Computed values

[GGA-PBEsol] rhombohedral LaAgPdIn [R3m]: elastic constant C13 = 47.55 GPa, elastic constant C33 = 72.64 GPa, elastic constant C44 = 29.02 GPa, Drude plasma energy (mean over directions) = 4.621 eV, Drude plasma energy (in the basal plane) = 5.241 eV, Drude plasma energy (along c) = 3.021 eV